First-principles data

- BaMn2Ge2 (space group I4/mmm), (001) surface, ending in half a plane of Ba over Ge: r2SCAN meta-GGA outward displacement of the outermost Ba atoms relative to the slab centre -0.18 Å
- VO2 (space group Pca21), (010) surface, ending in O over V, O and O: r2SCAN+U outward displacement of the outermost O atoms relative to the slab centre 0.01 Å
- BaVO2(SeO3)F (space group #61), (0 1 0) facet, outermost layer F, subsurface Ba: r2SCAN meta-GGA outward displacement of the outermost F atoms relative to the slab centre -0.01 Å
- LaRhSi3 (space group I4mm), (100) surface, ending in LaRhSi3 over LaRhSi3: r2SCAN meta-GGA outward displacement of the outermost La atoms relative to the slab centre -0.09 Å, outward displacement of the outermost Rh atoms relative to the slab centre -0.10 Å
- Zr3O (space group #155), (10-10) facet, outermost layer Zr3O, subsurface Zr3O: r2SCAN meta-GGA outward displacement of the outermost O atoms relative to the slab centre -0.11 Å
- NbP2 (space group C2/m), (10-1) surface, ending in P over P and Nb: r2SCAN meta-GGA outward displacement of the outermost P atoms relative to the slab centre -0.09 Å
- V5Sb4 (space group #87), (1 0 0) facet, outermost layer Sb, subsurface V: r2SCAN meta-GGA outward displacement of the outermost Sb atoms relative to the slab centre 0.04 Å
- γ-Nb4N3 (space group #139), (1 0 0) facet, outermost layer Nb4N3, subsurface Nb4N3: r2SCAN meta-GGA outward displacement of the outermost N atoms relative to the slab centre 0.16 Å
- ScNiB4 (space group #55), (0 1 0) facet, outermost layer B, subsurface B and Sc: r2SCAN meta-GGA outward displacement of the outermost B atoms relative to the slab centre -0.02 Å
- NbPtSi (space group #62), (0 0 1) facet, outermost layer Nb, subsurface Si: r2SCAN meta-GGA outward displacement of the outermost Nb atoms relative to the slab centre -0.18 Å
- MgTi5O10 (space group #11), (0 0 1) facet, outermost layer 2 O, subsurface O: r2SCAN meta-GGA outward displacement of the outermost O atoms relative to the slab centre -0.10 Å
- LaInTeO6 (space group #149), (11-22) facet, outermost layer O, subsurface O: r2SCAN meta-GGA outward displacement of the outermost O atoms relative to the slab centre -0.10 Å
- ErPS (space group #62), (0 0 1) facet, outermost layer 2 S, subsurface Er: r2SCAN meta-GGA outward displacement of the outermost S atoms relative to the slab centre 0.08 Å
- W2MoSe2S4 (space group #187), (0001) facet, outermost layer S, subsurface W, S and Se: r2SCAN+rVV10 outward displacement of the outermost S atoms relative to the slab centre 0.00 Å
- SrAs2O6 (space group #162), (10-10) facet, outermost layer 2 O, subsurface As: r2SCAN meta-GGA outward displacement of the outermost O atoms relative to the slab centre 0.32 Å
- TiRu4Al3 (space group #139), (1 0 1) facet, outermost layer half a plane of Al, subsurface Ru, Al, Ru and Ti: r2SCAN meta-GGA outward displacement of the outermost Al atoms relative to the slab centre -0.20 Å
- Ti2CrPt (space group #123), (1 0 1) facet, outermost layer half a plane of Cr, subsurface Ti: r2SCAN meta-GGA outward displacement of the outermost Cr atoms relative to the slab centre -0.04 Å
- YAu2GaAl (space group #129), (1 1 2) facet, outermost layer AuGa, subsurface Y2Au2Al2: r2SCAN meta-GGA outward displacement of the outermost Ga atoms relative to the slab centre 0.11 Å, outward displacement of the outermost Au atoms relative to the slab centre -0.41 Å
- TiNb4S8 (space group P63/mmc), (10-10) surface, ending in half a plane of Nb over 2 S, 2 S, TiNb2, 2 S, 2 S, 2 Nb and 2 S: r2SCAN meta-GGA outward displacement of the outermost Nb atoms relative to the slab centre -0.22 Å
- tetragonal GeP, (1 1 0) facet, outermost layer GeP, subsurface GeP: r2SCAN meta-GGA outward displacement of the outermost P atoms relative to the slab centre 0.01 Å, outward displacement of the outermost Ge atoms relative to the slab centre -0.13 Å
- CuMnFeS4 (space group #91), (1 0 0) facet, outermost layer half a plane of S, subsurface half a plane of Mn, half a plane of S and Cu2MnFeS4: r2SCAN meta-GGA outward displacement of the outermost S atoms relative to the slab centre -0.06 Å
- HoMnSi (space group #62), (1 0 1) facet, outermost layer HoSi, subsurface Ho: r2SCAN meta-GGA outward displacement of the outermost Si atoms relative to the slab centre -0.16 Å, outward displacement of the outermost Ho atoms relative to the slab centre -0.11 Å
- orthorhombic InVO4, (1 1 0) facet, outermost layer half a plane of In, subsurface O: r2SCAN meta-GGA outward displacement of the outermost In atoms relative to the slab centre -1.21 Å
- 6H-perovskite Ba3MgRu2O9, (0001) facet, outermost layer half a plane of Mg, subsurface 3 O: r2SCAN meta-GGA outward displacement of the outermost Mg atoms relative to the slab centre -0.46 Å
- MnF3 (space group #15), (1 0 0) facet, outermost layer half a plane of F, subsurface F and Mn: r2SCAN+U outward displacement of the outermost F atoms relative to the slab centre -0.06 Å
- LiGdCl4 (space group #88), (1 1 2) facet, outermost layer half a plane of Cl, subsurface Cl, half a plane of Cl and Cl: r2SCAN meta-GGA outward displacement of the outermost Cl atoms relative to the slab centre -0.74 Å
- Sr3AlAs3 (space group #64), (1 0 0) facet, outermost layer 2 Sr, subsurface 2 As: r2SCAN+rVV10 outward displacement of the outermost Sr atoms relative to the slab centre -0.09 Å
- bonshtedtite (Na3Fe(CO3)(PO4)), (1 0 0) facet, outermost layer O, subsurface O and NaFeO2: r2SCAN+U outward displacement of the outermost O atoms relative to the slab centre -0.05 Å
- Rh3Te2 (space group Cmcm), (001) surface, ending in half a plane of Te over Rh: r2SCAN meta-GGA outward displacement of the outermost Te atoms relative to the slab centre 0.05 Å
- CuSn2Sb3 (space group #9), (0 1 0) facet, outermost layer Sn, subsurface Sb: r2SCAN+rVV10 outward displacement of the outermost Sn atoms relative to the slab centre -1.47 Å
- ZnMnSnF6 (space group #163), (10-12) facet, outermost layer 2 F, subsurface F: r2SCAN+U outward displacement of the outermost F atoms relative to the slab centre -0.19 Å
- La5Pt2O12 (space group #12), (1 1 -2) facet, outermost layer O, subsurface PtO4, O and 5 La: r2SCAN meta-GGA outward displacement of the outermost O atoms relative to the slab centre -0.09 Å